crystal	system	theory	remark	segregation energy from a substitutional site in bulk TaN (negative if bound) (most stable site) [eV]
substitutional Cu on Ta sites at the (11-21) twin boundary of WC-type TaN	1 solute atom per 0.66 nm²	PBEsol	not checked against measurements	-1.46